Simulation summary

We ran r2SCAN+rVV10 shifted to the HSE06 gap on C₁₂H₉Cl₃INO (space group P1̄, no. 2) and found that its refractive index n (λ → ∞) is 1.82, its ε_inf is 3.31, its n at 589 nm is 1.87, its long-wavelength Δn is 0.240, its birefringence at a wavelength of 589 nm is 0.270 and its Abbe number (νd) is 22. When Cl8 Fe2 Tc1 (space group C2/m, no. 12) is calculated with r2SCAN+U+rVV10 shifted to the HSE06 gap, the refractive index n (λ → ∞) is 2.11, the ε_inf is 4.44, the n at 589 nm is 2.01, the long-wavelength Δn is 0.291, the birefringence at a wavelength of 589 nm is 0.821 and the direct-transition absorption onset at α = 1 × 10⁴ cm⁻¹ is 1.69 eV. When Bi1 Ca1 Cu1 Se3 (space group P2₁/m, no. 11) is calculated with r2SCAN shifted to the HSE06 gap+SOC, the refractive index n (λ → ∞) is 3.22, the ε_inf is 10.4, the n at 589 nm is 3.94, the long-wavelength Δn is 0.148, the birefringence at a wavelength of 589 nm is 0.372 and the direct-transition absorption onset at α = 1 × 10⁴ cm⁻¹ is 1.38 eV. We ran r2SCAN+rVV10 shifted to the HSE06 gap on ordered Hg₀.₅Zn₀.₅Se (space group Pna2₁, no. 33) and found that its refractive index n (λ → ∞) is 2.78, its ε_inf is 7.74, its n at 589 nm is 2.91, its long-wavelength Δn is 0.044, its birefringence at a wavelength of 589 nm is 0.081 and its direct-transition absorption onset at α = 1 × 10⁴ cm⁻¹ is 1.12 eV. When ordered AgTe₀.₅S₁.₅ (space group Cmc2₁, no. 36) is calculated with r2SCAN+rVV10 shifted to the HSE06 gap, the refractive index n (λ → ∞) is 2.64, the ε_inf is 6.97, the n at 589 nm is 2.95, the long-wavelength Δn is 0.246, the birefringence at a wavelength of 589 nm is 0.364 and the direct-transition absorption onset at α = 1 × 10⁴ cm⁻¹ is 2.65 eV. We ran r2SCAN shifted to the HSE06 gap on Ag1 Ge1 Hf1 O5 (space group C2/c, no. 15) and found that its refractive index n (λ → ∞) is 2.13, its ε_inf is 4.53, its n at 589 nm is 2.51, its long-wavelength Δn is 0.265, its birefringence at a wavelength of 589 nm is 0.490 and its direct-transition absorption onset at α = 1 × 10⁴ cm⁻¹ is 2.24 eV. When Mg1 O4 Os1 (space group Cmmm, no. 65) is calculated with r2SCAN shifted to the HSE06 gap, the refractive index n (λ → ∞) is 2.57, the ε_inf is 6.59, the n at 589 nm is 2.48, the long-wavelength Δn is 0.662, the birefringence at a wavelength of 589 nm is 0.720 and the direct-transition absorption onset at α = 1 × 10⁴ cm⁻¹ is 1.72 eV. We ran r2SCAN+rVV10 shifted to the HSE06 gap on ordered In₂.₅Ga₀.₅Cl₄ (space group F4̄3m, no. 216) and found that its refractive index n (λ → ∞) is 1.97, its ε_inf is 3.87, its n at 589 nm is 2.06, its Abbe number (νd) is 13, its direct-transition absorption onset at α = 1 × 10⁴ cm⁻¹ is 3.75 eV and its theoretical offset of the absorption onset above the band gap is 0.15 eV. We ran r2SCAN+U shifted to the HSE06 gap on Li2Fe3SnO8 (space group Cc) and found that its refractive index n (λ → ∞) is 2.40, its ε_inf is 5.76, its n at 589 nm is 2.12, its long-wavelength Δn is 0.353, its birefringence at a wavelength of 589 nm is 0.761 and its direct-transition absorption onset at α = 1 × 10⁴ cm⁻¹ is 1.55 eV. We ran r2SCAN+rVV10 shifted to the HSE06 gap on Na2ErYTe4 (space group P2/m) and found that its refractive index n (λ → ∞) is 2.60, its ε_inf is 6.78, its n at 589 nm is 2.92, its long-wavelength Δn is 0.165, its birefringence at a wavelength of 589 nm is 0.299 and its direct-transition absorption onset at α = 1 × 10⁴ cm⁻¹ is 2.88 eV. We ran r2SCAN shifted to the HSE06 gap on Ag2 Gd1 O4 Pr1 (space group P3̄m1, no. 164) and found that its refractive index n (λ → ∞) is 2.09, its ε_inf is 4.35, its n at 589 nm is 2.16, its long-wavelength Δn is 0.070, its birefringence at a wavelength of 589 nm is 0.091 and its Abbe number (νd) is 19. We ran r2SCAN shifted to the HSE06 gap on RbAgH2 (space group I-42d) and found that its refractive index n (λ → ∞) is 2.07, its ε_inf is 4.28, its n at 589 nm is 2.17, its long-wavelength Δn is 0.011, its birefringence at a wavelength of 589 nm is 0.010 and its Abbe number (νd) is 14. We ran r2SCAN+rVV10 shifted to the HSE06 gap on Cs3 K1 O5 Sb2 (space group Cm, no. 8) and found that its refractive index n (λ → ∞) is 1.82, its ε_inf is 3.30, its n at 589 nm is 1.87, its long-wavelength Δn is 0.076, its birefringence at a wavelength of 589 nm is 0.102 and its Abbe number (νd) is 18. When Ag1 Cu1 F5 (space group P1̄, no. 2) is calculated with r2SCAN shifted to the HSE06 gap, the refractive index n (λ → ∞) is 2.36, the ε_inf is 5.56, the n at 589 nm is 3.56, the long-wavelength Δn is 1.036, the birefringence at a wavelength of 589 nm is 2.959 and the direct-transition absorption onset at α = 1 × 10⁴ cm⁻¹ is 2.15 eV. When F21 Rb5 Zr4 (space group P2₁, no. 4) is calculated with r2SCAN shifted to the HSE06 gap, the refractive index n (λ → ∞) is 1.48, the ε_inf is 2.19, the n at 589 nm is 1.49, the long-wavelength Δn is 0.012, the birefringence at a wavelength of 589 nm is 0.012 and the Abbe number (νd) is 86. When Mn2Cm3Sb3O14 (space group R-3m) is calculated with r2SCAN+U shifted to the HSE06 gap, the refractive index n (λ → ∞) is 2.03, the ε_inf is 4.13, the n at 589 nm is 2.08, the long-wavelength Δn is 0.008, the birefringence at a wavelength of 589 nm is 0.010 and the direct-transition absorption onset at α = 1 × 10⁴ cm⁻¹ is 3.22 eV. When Na₃Cu(NO₃)(P₂O₇)·3H₂O (space group P2₁/m, no. 11) is calculated with r2SCAN shifted to the HSE06 gap, the refractive index n (λ → ∞) is 1.53, the ε_inf is 2.33, the n at 589 nm is 1.54, the long-wavelength Δn is 0.085, the birefringence at a wavelength of 589 nm is 0.091 and the Abbe number (νd) is 51. We ran r2SCAN shifted to the HSE06 gap on Cr2 Li1 O8 Sc1 (space group I4̄m2, no. 119) and found that its refractive index n (λ → ∞) is 2.25, its ε_inf is 5.08, its n at 589 nm is 2.37, its long-wavelength Δn is 0.134, its birefringence at a wavelength of 589 nm is 0.140 and its Abbe number (νd) is 14. When Ag2 Br6 Re1 (space group R3̄, no. 148) is calculated with r2SCAN+rVV10 shifted to the HSE06 gap, the refractive index n (λ → ∞) is 2.27, the ε_inf is 5.13, the n at 589 nm is 2.49, the long-wavelength Δn is 0.132, the birefringence at a wavelength of 589 nm is 0.236 and the direct-transition absorption onset at α = 1 × 10⁴ cm⁻¹ is 2.40 eV. We ran r2SCAN+rVV10 shifted to the HSE06 gap on Fr2 I6 K1 Sb1 (space group Fm3̄m, no. 225) and found that its refractive index n (λ → ∞) is 2.08, its ε_inf is 4.34, its n at 589 nm is 2.24, its Abbe number (νd) is 7.6, its direct-transition absorption onset at α = 1 × 10⁴ cm⁻¹ is 2.99 eV and its theoretical offset of the absorption onset above the band gap is 0.02 eV. We ran r2SCAN+U shifted to the HSE06 gap on Li4CrW3O12 (space group P1) and found that its refractive index n (λ → ∞) is 2.50, its ε_inf is 6.23, its n at 589 nm is 2.28, its long-wavelength Δn is 0.237, its birefringence at a wavelength of 589 nm is 0.461 and its direct-transition absorption onset at α = 1 × 10⁴ cm⁻¹ is 1.40 eV. We ran r2SCAN+rVV10 shifted to the HSE06 gap on K2Sn(SH)6 (space group R-3) and found that its refractive index n (λ → ∞) is 1.97, its ε_inf is 3.89, its n at 589 nm is 2.04, its long-wavelength Δn is 0.035, its birefringence at a wavelength of 589 nm is 0.039 and its Abbe number (νd) is 18. We ran r2SCAN+rVV10 shifted to the HSE06 gap on P2 S7 (space group P2₁/c, no. 14) and found that its refractive index n (λ → ∞) is 2.34, its ε_inf is 5.47, its n at 589 nm is 2.49, its long-wavelength Δn is 0.296, its birefringence at a wavelength of 589 nm is 0.362 and its Abbe number (νd) is 11. We ran r2SCAN shifted to the HSE06 gap on gallium(III) sulfide (space group P2₁/c, no. 14) and found that its refractive index n (λ → ∞) is 2.26, its ε_inf is 5.11, its n at 589 nm is 2.36, its long-wavelength Δn is 0.107, its birefringence at a wavelength of 589 nm is 0.123 and its Abbe number (νd) is 18. Experiment gives Ga2S3 (β, monoclinic, Cc) a size of the birefringence of 0.0239 (single crystal). Experiment gives Ga2S3 (γ, F-43m) an electronic permittivity of 5.8 (298 K, infrared reflectivity). We ran r2SCAN+rVV10 shifted to the HSE06 gap on C₆H₄N₂O₅ (space group P2₁2₁2₁, no. 19) and found that its refractive index n (λ → ∞) is 1.90, its ε_inf is 3.61, its n at 589 nm is 2.03, its long-wavelength Δn is 0.315, its birefringence at a wavelength of 589 nm is 0.454 and its Abbe number (νd) is 7.2. We ran r2SCAN+U shifted to the HSE06 gap on As2 Mn1 O7 Rb1 (space group P1̄, no. 2) and found that its refractive index n (λ → ∞) is 1.77, its ε_inf is 3.12, its n at 589 nm is 1.81, its long-wavelength Δn is 0.095, its birefringence at a wavelength of 589 nm is 0.119 and its Abbe number (νd) is 25. We ran r2SCAN+U shifted to the HSE06 gap on Cs2 F5 O1 Rb1 V1 (space group I4mm, no. 107) and found that its refractive index n (λ → ∞) is 1.56, its ε_inf is 2.44, its n at 589 nm is 1.58, its long-wavelength Δn is 0.118, its birefringence at a wavelength of 589 nm is 0.129 and its Abbe number (νd) is 60. When Mg1 O20 P4 V4 (space group P1̄, no. 2) is calculated with r2SCAN+U shifted to the HSE06 gap, the refractive index n (λ → ∞) is 2.28, the ε_inf is 5.21, the n at 589 nm is 1.91, the long-wavelength Δn is 0.502, the birefringence at a wavelength of 589 nm is 1.300 and the direct-transition absorption onset at α = 1 × 10⁴ cm⁻¹ is 1.68 eV. When Li2(O2)Br2 (space group C2/m) is calculated with r2SCAN+rVV10 shifted to the HSE06 gap, the refractive index n (λ → ∞) is 1.67, the ε_inf is 2.80, the n at 589 nm is 1.70, the long-wavelength Δn is 0.099, the birefringence at a wavelength of 589 nm is 0.102 and the Abbe number (νd) is 27. When Nd2 Rb3 Te6 Tm1 (space group C2/m, no. 12) is calculated with r2SCAN+rVV10 shifted to the HSE06 gap, the refractive index n (λ → ∞) is 2.48, the ε_inf is 6.13, the n at 589 nm is 2.79, the long-wavelength Δn is 0.166, the birefringence at a wavelength of 589 nm is 0.308 and the direct-transition absorption onset at α = 1 × 10⁴ cm⁻¹ is 2.73 eV. We ran r2SCAN shifted to the HSE06 gap+SOC on F6 Fr1 Pa1 (space group R3̄, no. 148) and found that its refractive index n (λ → ∞) is 1.52, its ε_inf is 2.30, its n at 589 nm is 1.53, its long-wavelength Δn is 0.020, its birefringence at a wavelength of 589 nm is 0.021 and its Abbe number (νd) is 72. When Cd1 Cs1 F4 Rb1 (space group I4mm, no. 107) is calculated with r2SCAN shifted to the HSE06 gap, the refractive index n (λ → ∞) is 1.50, the ε_inf is 2.25, the n at 589 nm is 1.51, the long-wavelength Δn is 0.005, the birefringence at a wavelength of 589 nm is 0.005 and the Abbe number (νd) is 77.